Simulation summary

| formula | space group | case | theory | off-centre shift of scandium relative to the lattice site [angstrom] |
|---|---|---|---|---|
| zinc-blende InAs | F-43m | Sc on In's site, neutral | r2SCAN | 0.00 |
| monoclinic gallium(III) oxide | - | scandium substituting for gallium, octahedral Ga site, neutral charge state | r2SCAN | 0.05 |